Within r2SCAN, H at an interstitial site (H_i) in half-Heusler GdPdBi (remark: may include the filling of a band) is found to have a binding energy of an extra hydrogen atom to the host lattice of -1.00 eV. H at an interstitial site (H_i) in Sc4ZrN5 [#71] was studied in r2SCAN, where its binding energy of an extra hydrogen atom to the host lattice equals -1.51 eV, its volume occupied by a single inserted H atom equals 2.9 Å³ and its ΔM_tot of the cell on adding one H atom equals 0.00 μ_B. H at an interstitial site (H_i) in Hf5Si3 [#193] was studied in r2SCAN, where its binding energy of an extra hydrogen atom to the host lattice equals 0.31 eV, its volume occupied by a single inserted H atom equals -0.1 Å³ and its ΔM_tot of the cell on adding one H atom equals 0.00 μ_B. H at an interstitial site (H_i) in W5N6 [#193] was studied in r2SCAN, where its binding energy of an extra hydrogen atom to the host lattice equals -1.49 eV, its volume occupied by a single inserted H atom equals 2.0 Å³ and its ΔM_tot of the cell on adding one H atom equals 0.00 μ_B.